First-principles data

With DFT (PBEsol), we obtain for Ru<sub>7</sub>Ti<sub>5</sub> in #164 a heat of formation of -0.3 eV atom⁻¹. Calculations on Fe2PtPdNi2 in P4/mmm with hybrid DFT (HSE06) (remark: doubtful: it includes the strain energy of another functional's geometry) yield a heat of formation of -0.2 eV atom⁻¹. Calculations on Co<sub>5</sub>Ni<sub>4</sub>Ru in #6 with r²SCAN+rVV10 (remark: doubtful: it includes the strain energy of another functional's geometry) yield a heat of formation of 0.0 eV atom⁻¹. With PET-MAD-S 1.6 (machine-learned potential), we obtain for IrPtZr<sub>4</sub> in #124 a heat of formation of -0.8 eV atom⁻¹. With hybrid DFT (HSE06), we obtain for HgMg<sub>3</sub>Se<sub>3</sub>Te in #160 a heat of formation of -1.0 eV atom⁻¹. With r²SCAN-L, we obtain for Mn<sub>4</sub>Si<sub>2</sub>Y in #65 (remark: doubtful: it includes the strain energy of another functional's geometry) a heat of formation of -0.4 eV atom⁻¹. With MACE-MPA-0 (machine-learned potential), we obtain for Co<sub>4</sub>Ge<sub>3</sub>Nb<sub>4</sub>Si in #215 a heat of formation of -0.4 eV atom⁻¹. Calculations on BaSr2La4O9 in R3 with hybrid DFT (HSE06) yield a heat of formation of -3.2 eV atom⁻¹. With DFT (r2SCAN), we obtain for HfTe<sub>4</sub>Ti in #10 (remark: doubtful: it includes the strain energy of another functional's geometry) a heat of formation of -0.9 eV atom⁻¹. With OFR2, we obtain for RuSnU in #189 (remark: doubtful: it includes the strain energy of another functional's geometry) a heat of formation of -0.3 eV atom⁻¹. Calculations on S<sub>2</sub>Zr in #227 with DFT (r2SCAN) yield a heat of formation of -1.8 eV atom⁻¹. Experiment gives S2Zr (hexagonal, P-3m1) a formation enthalpy of -577.4 kJ/mol (298 K). Calculations on Ag<sub>8</sub>CeIn<sub>4</sub>Y<sub>3</sub> in #221 with DFT (PBEsol) yield a heat of formation of -0.4 eV atom⁻¹.